Calculated properties

PBEsol+DMFT gives a monoclinic Ag2Cr2SiS6(0 1 0) slab [#12] (film thickness 10.2 Å) (remark: not the ground state) a max. long-lived d moment (PM state) of 3.165 μB and a max. d-shell μ_inst of 3.379 μB. r2SCAN meta-GGA predicts that a neutral Al vacancy in InGa2AlAs4 [Pm] (32-atom cell) has an average nearest-neighbor outward relaxation at the defect site of -0.192 Å and a maximum atomic displacement in the host lattice of 0.502 Å. HISS predicts that a tetragonal ZrRh5Al4(1 0 1) slab [#123] (film thickness 8.7 Å) (remark: doubtful: it includes the strain energy of another functional's geometry) has a surface energy per unit area of 2.7 J/m^2. GGA-PBEsol predicts that the point defect Nb(Ti) (site 4 of 4) in orthorhombic HfZr2Ti5N4 [#25] (1 of 15 replaced) has an energy of substitution of 0.5 eV. r2SCAN+rVV10 gives tetragonal Co4CuGa5 [#123] a net magnetic moment μ of 0.2 μB/atom. HISS predicts that a rhombohedral B4P2AsSb(11-20) slab [#160] (film thickness 8.4 Å) (remark: doubtful: it includes the strain energy of another functional's geometry) has a surface energy per unit area of 1.5 J/m^2. OFR2 predicts that rhombohedral Cu3PtCo4O8 [#166] (remark: doubtful) has an average DOS within approximately ±0.4 eV of the Fermi level of 0.293 states/eV per atom. PBEsol+DMFT gives tetragonal MnSn4Te5 [#79] (remark: not the ground state) a max. long-lived d moment (PM state) of 4.820 μB and a max. d-shell μ_inst of 4.840 μB. GGA-PBEsol predicts that orthorhombic SrPtO3 [#63] (remark: doubtful) has a reciprocal of the direction-averaged inverse hole effective mass of 1.746 mₑ. HISS predicts that a hexagonal Mo4GaGeC2(11-20) slab [#187] (film thickness 4.6 Å) has a vacuum work function of 4.2 eV. HSE03 predicts that tetragonal TaNbNi2Si4 [#99] has a calculated energy band gap of 0.0 eV. LAK gives Ti2CrIr [Fm-3m] (remark: doubtful) a V/N of 15 A^3/atom.